First-principles data

## rhombohedral Pb₂CaB₆O₁₂ (space group R-3), (0001) in-plane biaxial strain of -1.5%
r²SCAN+rVV10 results
a-axis lattice constant: 6.949 angstrom
length of lattice vector c: 17.17 angstrom
theoretical density: 4.936 g/cc
⟨dNN⟩: 1.509 angstrom
min. B–1NN distance: 1.328 angstrom
longest center-to-vertex distance in the B coordination polyhedron: 1.397 angstrom